DFT results

ZnYCsTe3 in Cmcm, Au-on-Zn substitution, site fraction 1/6; r2SCAN+rVV10; theoretical widest gap near the Fermi level 1.626 eV; theoretical gap between filled and empty levels 0.000 eV
Mg2BaGe2 in I4/mmm; rVV10; density of states within about 0.2 eV of the Fermi level 0.367 states/eV per atom
Ni6Ti5Mg in C2/m, Ag-on-Ti substitution (site 2 of 3), site fraction 1/10; r2SCAN+rVV10; substitution energy 0.4 eV
Zr2Ti2PdAu in I-4m2; hybrid DFT (HSE06); theoretical band gap 0.0 eV
NiFe3 in P2/m; DFT-LDA; density of states within about 0.4 eV of the Fermi level 1.171 states/eV per atom; spin polarisation near the Fermi level -27.48 %; largest spin moment on one atom 2.425 μB
InAl3N2As2 in P3m1, (11-20) surface, 7.3 Å film; DFT (PBEsol); surface energy 0.4 J/m2
Pt3Y8PSe4 in R-3m, neutral Y-site vacancy (next to 3 Pt and 3 Se), 32-atom supercell, elemental reference states; hybrid DFT (HSE06) (remark: doubtful: it includes the strain energy of another functional's geometry); defect formation energy 2.1 eV
Al2GaPSb2 in P1, Ge-on-Sb substitution (site 2 of 4), site fraction 1/8; hybrid DFT (HSE06); theoretical widest gap near the Fermi level 0.648 eV; theoretical gap between filled and empty levels 0.000 eV
SnLiS2 (11-20) surface in R-3m, 9.4 Å slab; hybrid DFT (HSE06); work function 4.7 eV
YNaO2 in C2/c, neutral Na-on-Y antisite defect (site 2 of 2), 32-atom supercell, elemental reference states; DFT-LDA (remark: doubtful: it includes the strain energy of another functional's geometry); defect formation energy 9.1 eV
Cs2BaCd2Se4 in C2/m, S substituting for Se (3-fold site), 1 in 12; hybrid DFT (HSE06); substitution energy 0.1 eV
Ga5N3Se3 in Pmm2; PET-OMAD-S (machine-learned potential); volume 16 Å³/atom
In5RbS8 in C2/m, Se-on-S substitution (site 4 of 4), site fraction 1/16; DFT (PBEsol); theoretical widest gap near the Fermi level 1.272 eV; theoretical gap between filled and empty levels 1.272 eV
AlGa3P2Sb2 in Pmm2, neutral Ga-on-Al antisite defect, 32-atom supercell; MS-PBEl; theoretical widest gap near the Fermi level 0.490 eV; theoretical gap between filled and empty levels 0.490 eV
Al3Co2Si in Fd-3m, neutral Al-on-Si antisite defect, 24-atom supercell, elemental reference states; r2SCAN+rVV10; defect formation energy 0.2 eV
MgCN2 (11-20) surface in P6_3/mmc, 4.9 Å slab; SCAN+rVV10; electron affinity 2.0 eV
Au2CsAs in Cmcm; MACE-MPA-0+D3(BJ) (machine-learned potential); bulk modulus 21 GPa
Ga2Cu2SeTe3 in C2, Zn-on-Ga substitution, site fraction 1/8; r2SCAN+SOC (remark: doubtful: it includes the strain energy of another functional's geometry); substitution energy 0.0 eV
CaGe2O5 in Pbam, H substituting for O (site 1 of 4), 1 in 20; vdW-DF; net spin moment of the cell 1 μB; largest spin moment on one atom 0.318 μB
Pt7ZrGe2 (100) surface in I4/mmm, 4.0 Å slab; DFT (PBEsol); surface energy 2.0 J/m2
Rb2CdF4 in I4/mmm, (001) surface, 6.9 Å film; PET-MAD-S 1.6 (machine-learned potential); surface energy 0.3 J/m2
Al3Pt2Ru2Ti in P4mm, Ni-on-Ru substitution (next to 4 Al, 1 Pt, 5 Ru and 4 Ti), site fraction 1/8; DFT (PBEsol); density of states within about 0.4 eV of the Fermi level 0.392 states/eV per atom
CuSiO3 in Pmma; HSE06+D3(BJ) (remark: not the ground state); theoretical gap between filled and empty levels 3.826 eV; largest spin moment on one atom 0.777 μB
MoN in Pm-3m, F substituting for N, 1 in 12; DFT (r2SCAN); substitution energy -2.5 eV
Al3As2Sb in P1; hybrid DFT (HSE06); theoretical widest gap near the Fermi level 1.647 eV; theoretical gap between filled and empty levels 1.647 eV
Pt2Se3Te in P1; HISS; density of states within about 0.4 eV of the Fermi level 0.182 states/eV per atom
Fr2TeS2 (110) surface in Cmc2_1, 19.2 Å slab; hybrid DFT (HSE06); ionization energy 4.0 eV
GeSe, two-dimensional structure; HISS; theoretical widest gap near the Fermi level 3.261 eV; theoretical gap between filled and empty levels 3.261 eV
Cu2AuLa2 in P4/mbm, neutral Cu-site vacancy, 30-atom supercell; DFT (PBEsol); density of states within about 0.4 eV of the Fermi level 0.815 states/eV per atom
MoSSe in R3m, two-dimensional structure, 4 monolayers; rVV10; theoretical smallest direct gap 1.312 eV
sudovikovite (PtSe2), two-dimensional structure, 2 monolayers; rev-vdW-DF2; electron affinity 4.9 eV
Bi2Mg6N in Fm-3m, neutral Mg-on-Bi antisite defect, 36-atom supercell; TPSS; density of states within about 0.4 eV of the Fermi level 0.209 states/eV per atom